At the r2SCAN level, a tungsten-on-hafnium substitution paired with hydrogen in an interstitial position in monoclinic HfO2 (net spin moment: 1 μB for charge -2, 0 μB for charge -3) (remark: the host also self-traps holes; such values missed their lab check) shows an emission FWHM at 0 K for hole capture in charge state -3 of 0.47 eV.
According to HISS, interstitial Cu in α-Al2O3 [R-3c] (net spin 1 μB at charge 0 and 0 μB at charge -1, in a metastable form at charge -1) (remark: one charge is never the lowest (negative U)) has a configuration coordinate displacement ΔQ for the 0/-1 transition of 6.38 amu^½ Å and a maximum ionic displacement between the 0 and -1 charge states of 0.65 Å.
At the PBEsol ΔSCF on HSE06 geometries level, a C atom (bonded to 4 Si at 1.86 to 1.89 Å; 2.2 Å from the defect's centre; 6.8 Å into the 4H-SiC from the interface) at interstitial H (charge -1; 6.8 Å into the 4H-SiC from the interface) in a stack of SiO2/4H-SiC(11-20) system with nitrogen incorporation (remark: atoms' shifts narrowly missed their lab check; one small model of the interface) shows a C 1s chemical shift relative to the same atom in the absence of the defect of -0.59 eV, an initial-state contribution to the C 1s core-level shift relative to the same atom without the defect of -0.57 eV and a final-state term of ΔE_B(C 1s) relative to the same atom in the defect-free model of -0.02 eV.
According to PBE0-D3(BJ)//ωB97X-D3(BJ), the gas-phase ligand exchange VOCl3 + SiH(CH3)3 → VH(O)Cl2 + SiCl(CH3)3 (remark: not checked against measurements) has an enthalpic barrier at 298 K from infinitely separated reactants along the singlet reaction path of 62.8 kJ mol⁻¹.
At the DD-r2SCAN level, a phosphorus-on-silicon substitution paired with a phosphorus-on-silicon substitution in beta-Si3N4 (total spin moment of 1 μB in the +1 charge state and 0 μB in the 0 charge state, with a metastable structure in the 0 charge state) (remark: one charge is never the lowest (negative U); such barriers missed their lab check, and real ones can be far lower) shows an E_b,n (classical, CC diagram, q = +1 before capture) of 1.30 eV, a Marcus barrier for electron capture in charge state +1 of 0.55 eV, a height of the crossing point above the initial-state minimum in the configuration coordinate diagram, hole capture at q = 0 of 1.17 eV and a Marcus barrier for hole capture in charge state 0 of 0.79 eV.
At the ωB97M-V/SMD//B3LYP-D4 level, the cleavage of the Zr–O bond by HCl in water for the Zr(OH)2F-OZr(OH)3 cluster model of ZrO2 (3 additional explicit water molecules, 1 M preassociated etchant, incoming ligand binds to the metal first) (remark: this method missed its lab check; the metal has fewer neighbors than in many solids, so may react far more easily than its film; the metal may hold too few waters; ωB97M-V's barriers on metals are below measured ones; forms with a further bridge, which can be much lower, were left out) shows a largest free energy barrier at 25 °C measured from the reactants or any preceding on- or off-pathway minimum of 54.4 kJ mol⁻¹.
At the LAK ΔSCF on r2SCAN geometries level, the O atom (of those within 4 Å) whose 1s level changes most at an O vacancy (charge 0) in a-Ga2O3 (remark: not checked against measurements; a learned potential made the glass; some sites include a lasting rearrangement of the glass) shows a site-averaged O 1s CLS (33 sites, site BE minus mean O BE in the defect-free film) of 0.04 eV, an O 1s core-level binding energy shift relative to the O average in the defect-free film (minimum over 33 sites) of -0.89 eV, an O 1s chemical shift with respect to the average O 1s binding energy in the defect-free film, highest of 33 sites of 0.75 eV, an O 1s ΔBE spread (1σ over 33 sites) of 0.51 eV and an O 1s BE shift vs. the defect-free film's O mean (average of the 28 sites with 3 Ga as bonded neighbors) of 0.07 eV.
According to CCSD(T) with measured sublimation enthalpies, the reaction PtF6(g) + 3 HCOOH(g) → Pt(s) + 3 CO2(g) + 6 HF(g) has a reaction enthalpy ΔH at T = 298 K of -11.93 eV.
At the PBEsol level, the band of the symmetric C-H stretch of CH3 bonded to N (one mode per cell) at the reacting site before the step O-Hf(NEtMe)(OH)2* + H2O → O-Hf(OH)3* + HNEtMe (earlier: Hf(NEtMe)4 binds at O-H and loses NEtMe as HNEtMe, then H2O replaces the grafted group's NEtMe with OH, releasing HNEtMe (twice)) on α-cristobalite SiO2(101) with a single-silanol density of 4.9 nm⁻² (simulation cell of 1.6 nm²) (remark: such values missed their lab check in r2SCAN+rVV10) shows a vibrational frequency in the harmonic approximation of 2874 1/cm.
At the PBEsol ΔSCF on r2SCAN+rVV10 geometries level, a surface O atom (bonded to H and 2 Ti; 1.1 Å below the adsorbate-free surface's top heavy atom) beside the adsorbed product of the step O-TiCl3* + H2O → O-TiCl2(OH)* + HCl (earlier: TiCl4 binds at O-H and loses Cl as HCl) on hydroxylated (001) surface of anatase TiO2 with 4.7 terminal OH groups per nm² (surface concentration Γ = 0.78 nm⁻²) (remark: its lab check passed, but had no case like this; the real surface's full reconstruction is left out; the product may have lower forms) shows an O 1s core-level binding energy (CLBE, from the surface's pre-adsorption vacuum level, aligned to one measured peak) of 537.10 eV and a XPS chemical shift of O 1s from the substrate component of 1.41 eV.
At the harmonic transition-state theory on rev-vdW-DF2 level, SiClF3* → SiClF2* + F* on the Si-terminated Mo5Si3(110) surface (remark: this method missed its lab check on barriers; DFT didn't follow the whole path) shows a log10 of the rate constant of the forward reaction in s⁻¹ at 200 °C of 3.5, a log10 of the rate constant of the forward reaction in s⁻¹ at 300 °C of 4.9, a log10 of the rate constant of the forward reaction in s⁻¹ at 400 °C of 5.9, a log₁₀(k_−1/s⁻¹), reverse step, per site with θ = 1 for each reacting adsorbate, T = 300 °C of 0.8 and a base-10 logarithm of the reactive sticking coefficient at 300 °C of -8.7.
At the RPBE//rev-vdW-DF2 level, SiH3N(CH3)2(ads) → N(CH3)2(ads) + SiH3(ads) on Si-terminated MoSi2(112) (tetragonal phase) precovered with 19.4×10¹⁴ Mo atoms/cm² (A = 1.24 nm²) (remark: the barrier may be too high, as the path starts above the reactants' lowest state; the surface itself rearranges; the layer rearranges into a higher form than its reference, and a lower one may exist) shows a transition-state energy relative to the gas-phase reactant of -1.13 eV.
According to RPBE on rescaled rev-vdW-DF2 geometries, subsurface interstitial Cl under the Si-terminated C49-TiSi2(021) surface (axes a < c < b, 1.2 Cl atoms/nm², most stable site 2.37 to 4.73 Å deep) (remark: the same calculation in rev-vdW-DF2 missed its lab check on pure metals; the real surface would probably be partly covered by its own adatoms; metastable, as a structure with a displaced host atom lies over 1 eV lower) has a Cl absorption energy relative to gas-phase HCl − ½ H2 (negative = exothermic) of 6.79 eV and an energy difference ΔE with respect to Cl at the surface adsorption site of 7.76 eV.
At the CCSD(T)//ωB97X-D3(BJ) (ωB97X-V for some structures) level, the gas-phase formation of W(OOH)Cl5 and HCl from WCl6 and H2O2 by protonolysis (remark: the same calculation in ωB97M-V missed its lab check on activation energies; its basis overbinds saddles with such heavy atoms, so the barrier is probably too low) shows an enthalpic barrier at 298 K from infinitely separated reactants along the singlet reaction path of 77.8 kJ mol⁻¹.
At the HISS level, a three-coordinated Si dangling-bond site (all three neighbours O) near the interface of SiO2 on a Si(001) substrate, interface model 2 (2.6 Å into the amorphous SiO2 from interface 1, total charge 0, reaction: Si-H + H2S → Si-SH + H2) (remark: one path at one site in one model; not checked against measurements) shows an energy change of the reaction (products minus reactants) of 0.19 eV.
According to r2SCAN+rVV10, the band of the wag of SiH2 bonded to two Si (one mode per cell) at the reacting site before the step H* + H* → H2(g) (with one atom from each of two neighbouring top atoms that aren't dimerised (SiH-H and GeH-H); each site atom also has an outer H) on H-terminated Si(001)-(2×1) (simulation cell of 2.4 nm²) (remark: not checked against measurements) has an infrared intensity I_⊥ (per cell, field perpendicular to the surface plane) of 0.0 km/mol.
According to r2SCAN on r2SCAN+rVV10 geometries, the reaction Si-O + HBr → Si-Br + H-O of one molecule with one Si-O bond in fluorosilicate glass (SiOF) with 7% F (modelled as Si36F8O68) (at one 1.62 Å bond picked as typical, with the attacked Si bonded to 4 O, and the leaving O to 2 Si at an angle of 142° to the bond) (remark: the same calculation in r2SCAN+rVV10 missed its lab check on reaction energies; the glass is a bond-switching model) has an energy of reaction from the separated gas molecule and glass, negative when energetically favored of 1.53 eV.
According to r2SCAN, boron in an interstitial position in Ru2Al3 [No. 139] (energetically preferred site, B with 2 Al and 4 Ru neighbors) (remark: rough, from a coarse k-mesh) has a relaxation volume ΔV_rel of 9.8 Å³.
At the DD-PBE0 on HSE06 geometries level, a cobalt-on-silicon substitution in 3C-SiC (3C polytype, charge -1, spin 2, about D2d symmetry, nucleus: Co with 4 C at 1.99 Å, part of the defect and with the most spin) shows a site spin magnetisation (Voronoi-cell integration) of 2.694 electrons.
According to optB88-vdW//rev-vdW-DF2, AlH(CH3)2 on the Al-terminated RuAl(100) surface with a precoverage of 2.5 EtCp per nm² (A = 1.61 nm²) (remark: the same calculation in rev-vdW-DF2 missed its lab check on clean surfaces; the layer rearranges into a higher form than its reference, and a lower one may exist; the search may have missed a lower arrangement of the layer; the clean surface's cell may differ in width) has a change in adsorption energy relative to the clean surface (positive = weaker binding) of 0.72 eV.
According to HSE06 + one-dimensional multiphonon theory, a copper-on-indium substitution in InP (net spin moment: 2 μB for charge 0, 1 μB for charge -1) (remark: from an extrapolated curve; near or past the s-wave limit, so it only shows fast capture; such values missed their lab check badly, and real capture can be far faster) has a hole capture cross section by direct multiphonon emission at 300 K for the defect in charge state -1 of 6.3e-14 cm², a hole capture cross section by direct multiphonon emission at 150 K for the defect in charge state -1 of 4.8e-14 cm², a hole capture cross section by direct multiphonon emission at 450 K for the defect in charge state -1 of 7.1e-14 cm², a C_p (300 K, direct multiphonon capture, defect charge q = -1 before capture) of 8.9e-07 cm³/s and an activation energy of the hole capture cross section near 300 K for charge state -1 of 0.01 eV.
According to PBE0-D3(BJ)/SMD//B3LYP-D4, aq. H2O2 oxidation of Si(GeH3)(OH)2-GeH3 (Si-Ge bond, SiGe cluster model) (1 extra explicit H2O, etchant concentration 1 mol/L, multi-step oxidative route) (remark: this method missed its lab check; the change with temperature is unreliable; ωB97M-V's barriers for Ge and SiGe are far above those from measured etch rates) has a log10 k (Eyring, per bond, k in s⁻¹, 80 °C, 1 M etchant) of -3.8.
At the optB88-vdW//rev-vdW-DF2 level, the reaction RhCp(CO)2* → RhCp(CO)* + CO* on Rh(211) precovered with 7.9 O per nm² (1.78 nm² cell) (remark: the same calculation in rev-vdW-DF2 missed its lab check on clean surfaces' barriers; the barrier may be too high, as the path starts above the reactants' lowest state; the layer rearranges into a higher form than its reference, and a lower one may exist) shows a transition-state energy relative to the gas-phase reactant of -1.43 eV and a ΔΔE_TS (covered − clean, each vs. gas phase) of 3.05 eV.
At the LDA level, an α-In2Se3-type monolayer of AlGaS2Se (S-Al-Se-Ga-S from the bottom) (the polar form is the one with its fourfold metal below, in a form with the polarity reversed, on its own relaxed lattice) (remark: not checked against measurements) shows a ΔE_tot w.r.t. the polar polymorph of -405.58 meV per 5-atom cell.
At the G0W0 from r2SCAN + r2SCAN relaxation energies level, a palladium-on-yttrium substitution in trigonal YOF (remark: less sure for a partly filled d or f shell; a charge may not be stable; the host's gap may be too narrow; not converged with the cell's size; not checked against measurements) shows an acceptor level (0/-) above E_v of 1.97 eV.
According to r2SCAN, GaSb [No. 216] ((110) equi-biaxial tensile straining with free Poisson relaxation perpendicular to the plane) has a true stress averaged over the two in-plane directions at ε_biax = 0.8% of 0.92 GPa, a true stress averaged over the two in-plane directions at ε_biax = 2% of 2.20 GPa, a true stress averaged over the two in-plane directions at ε_biax = 4% of 4.13 GPa, a true stress averaged over the two in-plane directions at ε_biax = 6% of 5.69 GPa, a true stress averaged over the two in-plane directions at ε_biax = 8% of 6.94 GPa and a true stress averaged over the two in-plane directions at ε_biax = 10% of 7.88 GPa.
According to RPBE on rescaled r2SCAN geometries, Cu2Al3 [No. 164] has a DOS_bulk(E_F) of 0.274 states/(eV atom).
According to RPBE//rev-vdW-DF2, SiH2Cl2* → SiH2Cl* + Cl* on Si-precovered Co/Si-terminated CoSi(100) (13.7 Si/nm²) (A = 1.17 nm²) (remark: not checked against measurements) has an energy of reaction with all species adsorbed separately of -1.29 eV.
At the PBEsol on r2SCAN geometries level, interstitial Ti in V2N [P-31m] (remark: not checked against measurements; it pushes an atom of V off its site) shows a solution energy of Ti relative to bulk Ti of 4.69 eV.
At the r2SCAN level, substitutional Nb on the Ti site in amorphous Ti38B25N37 (mean across local environments, one per site) (remark: not checked against measurements; a learned potential made the glass; the electronic state varies in some hops; sites were chosen for an easy hop of the host's atom) shows an activation barrier for a jump into an adjacent vacant Ti site of 1.57 eV and a vacancy-mechanism activation energy referenced to Ti self-diffusion, ΔE_m − E_b with E_b positive for attraction of 0.38 eV.
At the PBEsol level, an adsorbed Mn monomer on Ti(0001) stretched biaxially by 3% (remark: not checked against measurements; a lower route may have been missed; functionals disagree on its spin) shows a hopping diffusion barrier E_hop along the lowest-barrier direction of 0.281 eV.
At the RPBE level, an adsorbed Pb monomer on the clean (001) surface of beta-Mo2N (remark: the same calculation in r2SCAN+rVV10 missed its lab check on metal adatoms) shows an energy change on adsorbing an isolated atom on the surface (negative if bound) of -3.063 eV.